Calculated properties

compound	space group	case	theory	remark	result
Zr6Au2O	I4/mmm, #139	native O interstitial (O_i)	r2SCAN	-	binding energy of an extra oxygen atom to the host lattice 5.33 eV; partial atomic volume of a single added O atom -0.5 Å³; change in total magnetic moment of the cell on adding one O atom 0.00 Bohr magnetons
K6Zn2O5	C2/m, #12	native O interstitial (O_i)	r2SCAN	-	binding energy of an extra oxygen atom to the host lattice 0.36 eV; partial atomic volume of a single added O atom 7.2 Å³; change in total magnetic moment of the cell on adding one O atom 0.00 Bohr magnetons
Rb8Nb2O9	P-1, #2	native O interstitial (O_i)	r2SCAN	-	binding energy of an extra oxygen atom to the host lattice 1.04 eV; partial atomic volume of a single added O atom 16.2 Å³; change in total magnetic moment of the cell on adding one O atom 0.00 Bohr magnetons
Ba5Nb2O10	C2221, #20	native O interstitial (O_i)	r2SCAN	-	binding energy of an extra oxygen atom to the host lattice 0.87 eV; partial atomic volume of a single added O atom 3.0 Å³; change in total magnetic moment of the cell on adding one O atom 0.00 Bohr magnetons
NaLi3SiO4	P1, #1	native O interstitial (O_i)	r2SCAN	-	binding energy of an extra oxygen atom to the host lattice -0.28 eV; partial atomic volume of a single added O atom 6.1 Å³; change in total magnetic moment of the cell on adding one O atom 0.00 Bohr magnetons
LuCu2InO4	P-6m2, #187	native O interstitial (O_i)	r2SCAN	-	binding energy of an extra oxygen atom to the host lattice 1.14 eV; partial atomic volume of a single added O atom -3.5 Å³; change in total magnetic moment of the cell on adding one O atom 2 Bohr magnetons; abs(ΔV) for one added O atom 3.5 Å³
Cs2ZnO2	Ibam, #72	native O interstitial (O_i)	r2SCAN	-	binding energy of an extra oxygen atom to the host lattice 0.47 eV; partial atomic volume of a single added O atom 22.2 Å³; change in total magnetic moment of the cell on adding one O atom 0.00 Bohr magnetons
tetragonal Ba2DyCu3O6	-	native O interstitial (O_i)	r2SCAN	4f moments left out	binding energy of an extra oxygen atom to the host lattice 1.12 eV; partial atomic volume of a single added O atom 0.2 Å³; change in total magnetic moment of the cell on adding one O atom 0.00 Bohr magnetons; abs(ΔV) for one added O atom 0.2 Å³
ilmenite-type NaNbO3	R-3, #148	native O interstitial (O_i)	r2SCAN	-	binding energy of an extra oxygen atom to the host lattice -0.82 eV; partial atomic volume of a single added O atom 6.6 Å³; change in total magnetic moment of the cell on adding one O atom 0.00 Bohr magnetons
LuCu2ScO4	P-3m1, #164	native O interstitial (O_i)	r2SCAN	-	binding energy of an extra oxygen atom to the host lattice 0.98 eV; partial atomic volume of a single added O atom -1.8 Å³; change in total magnetic moment of the cell on adding one O atom 2 Bohr magnetons; abs(ΔV) for one added O atom 1.8 Å³
Rb3GdV2O8	P-3m1, #164	native O interstitial (O_i)	r2SCAN	-	binding energy of an extra oxygen atom to the host lattice -0.78 eV; partial atomic volume of a single added O atom 7.2 Å³; change in total magnetic moment of the cell on adding one O atom 0.00 Bohr magnetons
A15 Nb3Sn	Pm-3n, #223	O interstitial defect (O_i)	r2SCAN	-	binding energy of an extra oxygen atom to the host lattice 3.09 eV; partial atomic volume of a single added O atom 10.6 Å³
Ba2GdPaO6	P21/c	interstitial O	r2SCAN	-	binding energy of an extra oxygen atom to the host lattice -0.30 eV; partial atomic volume of a single added O atom 7.7 Å³; change in total magnetic moment of the cell on adding one O atom 0.00 Bohr magnetons
K2Zn3O4	C2/c, #15	native O interstitial (O_i)	r2SCAN	-	binding energy of an extra oxygen atom to the host lattice -0.32 eV; partial atomic volume of a single added O atom 11.8 Å³; change in total magnetic moment of the cell on adding one O atom 0.00 Bohr magnetons
Sr2YNbO6	P21/c, #14	native O interstitial (O_i)	r2SCAN	-	binding energy of an extra oxygen atom to the host lattice -0.70 eV; partial atomic volume of a single added O atom 7.1 Å³; change in total magnetic moment of the cell on adding one O atom 0.00 Bohr magnetons
TiW2B4	Immm, #71	O interstitial defect (O_i)	r2SCAN	-	binding energy of an extra oxygen atom to the host lattice -1.16 eV; partial atomic volume of a single added O atom 12.1 Å³; change in total magnetic moment of the cell on adding one O atom 0.00 Bohr magnetons